Calculated properties

Calculations on VSi₂ (space group P6₂22) (off-stoichiometric, +0.2 at.% V) with RPBE + transition-state theory with r2SCAN vibrations (remark: the same calculation in r2SCAN missed its lab check on diffusion in compounds; leaves out a mechanism that could be faster; a lower path may exist) yield a local Arrhenius slope −k_B ∂ln D/∂(1/T) at 300 °C for net-transport, non-tracer D of V along c of 5.20 eV, a log10 of the mass-transport (non-tracer) diffusion coefficient of V along the c axis in cm²/s at 100 °C of -70.9, a log10 of the mass-transport (non-tracer) diffusion coefficient of V along the c axis in cm²/s at 300 °C of -46.4 and a log10 of the mass-transport (non-tracer) diffusion coefficient of V along the c axis in cm²/s at 400 °C of -39.6.
With PBEsol + transition-state theory with r2SCAN vibrations, we obtain for Al₃V (space group I4/mmm) (stoichiometric, D0_22 structure) (remark: the same calculation in r2SCAN missed its lab check on diffusion in compounds; a lower path may exist) an in-plane (basal) diffusion activation energy Q of V at 300 °C (net atomic transport, not tracer) of 3.88 eV, a lg(D_⊥c/(cm²/s)) of V, net-transport non-tracer diffusivity, T = 100 °C of -52.5, a lg(D_⊥c/(cm²/s)) of V, net-transport non-tracer diffusivity, T = 300 °C of -34.3 and a lg(D_⊥c/(cm²/s)) of V, net-transport non-tracer diffusivity, T = 400 °C of -29.2.